Simulation summary

formula	symmetry	case	experimental value	theory	theoretical band gap [eV]
antifluorite Na2S	-	-	-	GW (G0W0@LDA)	4.27
Cs6OBr4	R-3c, rhombohedral	-2.25% biaxial strain in the (10-10) plane	-	SCAN	2.25
Fe4Co3Pd	Im-3m	-	-	DFT-PBEsol	0.00
Ca2Sn	P63/mmc	-	Ca2Sn (PbCl2 type, Pnma): band gap = 0.9 eV	DFT-r2SCAN	0.00
ordered In0.2Ga0.8As	I-4, tetragonal	-	In0.2Ga0.8As (alloy, F-43m): band gap = 1.13 eV (film, 300 K, direct, epitaxial single crystal on (100) GaAs, n = 1e17 to 1e18 cm-3, electroreflectance)	DFT-r2SCAN	0.74
CsCu2I3	Cmcm, orthorhombic	-	-	DFT-PBE	1.97
ordered In0.5Ga0.5Se	P63mc, hexagonal	-	-	RPBE+D3(BJ)	0.52
KCuH2O2	C2, monoclinic	at 10 GPa	-	DFT-HSE06	4.26